{"formula": "Nb5WC2N4", "sg": "P3m1", "xc": "HSE06", "near-Fermi-level density of states (DOS, window half-width ≈ 0.4 eV) [states/eV per atom]": 0.238}
{"formula": "Mg3AuAg2", "sg": "P-3m1", "xc": "HSE06", "near-Fermi-level density of states (DOS, window half-width ≈ 0.4 eV) [states/eV per atom]": 0.233}
{"formula": "LaNi2In", "sg": "P63/mmc", "case": "Sr_{La} defect, 1 in 8", "xc": "HSE06", "near-Fermi-level density of states (DOS, window half-width ≈ 0.4 eV) [states/eV per atom]": 0.539}
{"formula": "Sc2AsO", "sg": "R-3m", "case": "Cl_{O} defect, 25% Cl", "xc": "AM05", "near-Fermi-level density of states (DOS, window half-width ≈ 0.4 eV) [states/eV per atom]": 0.384}
{"formula": "SrCa2ZnN", "sg": "Pmmm", "case": "Na_{Sr} defect, 1 in 6", "xc": "SOGGA", "near-Fermi-level density of states (DOS, window half-width ≈ 0.4 eV) [states/eV per atom]": 0.687}
{"formula": "BaPd6Si4", "sg": "P-6m2", "xc": "HISS", "near-Fermi-level density of states (DOS, window half-width ≈ 0.4 eV) [states/eV per atom]": 0.310}
{"formula": "HfPdNiAl", "sg": "P-3m1", "case": "neutral Pd_{Hf} defect, 32-atom cell", "xc": "MGGAC", "near-Fermi-level density of states (DOS, window half-width ≈ 0.4 eV) [states/eV per atom]": 0.528}
{"formula": "Ag4TeSe5", "sg": "I4/m", "xc": "HSE06", "near-Fermi-level density of states (DOS, window half-width ≈ 0.4 eV) [states/eV per atom]": 0.422}